CaPdZn11 (space group P-1), neutral Zn vacancy (site 4 of 7), 26-atom cell by r2SCAN -> average outward displacement of the defect's nearest neighbors -0.024 angstrom, maximum host-atom displacement Δr_max 0.205 angstrom
CdAgLaP2 (space group P3m1), neutral point defect Va(P) (next to 3 Ag, 1 Cd and 3 La), 45-atom cell by r2SCAN -> average outward displacement of the defect's nearest neighbors -0.015 angstrom, maximum host-atom displacement Δr_max 0.498 angstrom
SnHf2Sb3 (space group P-4m2), neutral point defect Va(Sb) (5-fold site), 24-atom cell by r2SCAN -> average outward displacement of the defect's nearest neighbors 0.132 angstrom, maximum host-atom displacement Δr_max 0.177 angstrom
ordered In0.25Ga0.25Al0.5N (space group P3m1), neutral point defect Va(In) (site 2 of 2), 48-atom cell by r2SCAN -> average outward displacement of the defect's nearest neighbors 0.056 angstrom, maximum host-atom displacement Δr_max 0.158 angstrom
Pd3NiSb8 (space group R-3), neutral Sb-on-Pd antisite, 24-atom cell by r2SCAN -> average outward displacement of the defect's nearest neighbors 0.207 angstrom, maximum host-atom displacement Δr_max 0.210 angstrom
V8Rh (space group I4/mmm), neutral Rh-on-V antisite (next to 8 V), 27-atom cell by r2SCAN -> average outward displacement of the defect's nearest neighbors 0.017 angstrom, maximum host-atom displacement Δr_max 0.025 angstrom
KLi6TaO6 (space group R-3m), neutral Ta vacancy, 56-atom cell by r2SCAN -> average outward displacement of the defect's nearest neighbors 0.245 angstrom, maximum host-atom displacement Δr_max 0.345 angstrom
Sc3Pd12Sn (space group P4/mmm), neutral Pd vacancy (site 2 of 5), 32-atom cell by r2SCAN -> average outward displacement of the defect's nearest neighbors -0.041 angstrom, maximum host-atom displacement Δr_max 0.070 angstrom
Ca2Pt3CuGa4 (space group P-4m2), neutral Ca-on-Pt antisite (4-fold site), 30-atom cell by r2SCAN -> average outward displacement of the defect's nearest neighbors 0.256 angstrom, maximum host-atom displacement Δr_max 0.260 angstrom
Pb3NiY5 (space group P63/mcm), neutral point defect Va(Ni), 36-atom cell by r2SCAN -> average outward displacement of the defect's nearest neighbors -0.022 angstrom, maximum host-atom displacement Δr_max 0.089 angstrom
ordered In0.25Ga0.75P0.5As0.5 (space group P3m1), neutral point defect Va(Ga) (next to 3 As and 1 P), 32-atom cell by r2SCAN -> average outward displacement of the defect's nearest neighbors -0.070 angstrom, maximum host-atom displacement Δr_max 0.099 angstrom
ZnZr8N4 (space group P-1), neutral point defect Va(Zr) (site 1 of 2), 26-atom cell by r2SCAN -> average outward displacement of the defect's nearest neighbors 0.017 angstrom, maximum host-atom displacement Δr_max 0.118 angstrom
CuPd6Pt (space group Fm-3m), neutral point defect Va(Cu), 32-atom cell by r2SCAN -> average outward displacement of the defect's nearest neighbors -0.011 angstrom, maximum host-atom displacement Δr_max 0.011 angstrom
GeBi2Se4 (space group R-3m), neutral point defect Se(Bi), under +0.8% of biaxial strain in the (0001) plane (on the ordered crystal's own axes), 28-atom cell by PBEsol -> average outward displacement of the defect's nearest neighbors -0.140 angstrom, maximum host-atom displacement Δr_max 0.183 angstrom
Ga8N7P (space group Cm), neutral point defect Va(N) (site 1 of 5), 32-atom cell by r2SCAN -> average outward displacement of the defect's nearest neighbors -0.036 angstrom, maximum host-atom displacement Δr_max 0.217 angstrom
Sn3Ga3Au4 (space group P3m1), neutral point defect Va(Au) (site 4 of 4), 40-atom cell by r2SCAN -> average outward displacement of the defect's nearest neighbors -0.145 angstrom, maximum host-atom displacement Δr_max 0.523 angstrom